formula  symmetry  case  theory  result
HP-LaPdSn  -  (101̄0) surface, 19.7 Å slab  HSE06  density of electronic states g(E) within roughly 0.2 eV on either side of the Fermi level 0.359 states/eV per atom
orthorhombic TaNb₂Mo₃  Cmmm  (010) surface, 6.9 Å slab  r2SCAN  density of electronic states g(E) within roughly 0.2 eV on either side of the Fermi level 0.942 states/eV per atom
Pb2CdSnTe4  P4mm  -  r2SCAN  density of electronic states g(E) within roughly 0.2 eV on either side of the Fermi level 0.064 states/eV per atom
tetragonal Ti₅Ni₃  P4/mmm  (110) surface, 8.4 Å slab  LDA  density of electronic states g(E) within roughly 0.2 eV on either side of the Fermi level 1.189 states/eV per atom
orthorhombic Pt₃Sb₂  Ibam  (010) surface, 11.0 Å slab  PBEsol  density of electronic states g(E) within roughly 0.2 eV on either side of the Fermi level 0.432 states/eV per atom
cubic Rh₃Ni  Pm3̄m  (111) surface, 6.4 Å slab  LDA  density of electronic states g(E) within roughly 0.2 eV on either side of the Fermi level 1.900 states/eV per atom; spin polarisation in the vicinity of the Fermi level -9.16 %; largest atomic spin magnetic moment 0.708 Bohr magnetons
rhombohedral Hf₃NbN₄  R3̄m  (112̄0) surface, 6.3 Å slab  r2SCAN+rVV10  density of electronic states g(E) within roughly 0.2 eV on either side of the Fermi level 0.463 states/eV per atom
Zr3Ir2AuAl3  P-62m  -  r2SCAN  density of electronic states g(E) within roughly 0.2 eV on either side of the Fermi level 0.273 states/eV per atom